Cu<sub>2</sub>GeSeTe<sub>2</sub> (Cmc2<sub>1</sub>) was studied in BEEF-vdW, where its density of states within about 0.4 eV of the Fermi level equals 0.285 states/eV per atom.